## tetragonal Zr2IrNi3Si4 in P-4m2, tantalum on the zirconium site (Ta_Zr), 1 out of 8
DFT (r2SCAN) results
remark: doubtful: the result may have an error that comes from the set-up or the analysis
⟨d_NN⟩ (dopant site, 17-fold coordination): 3.009 Å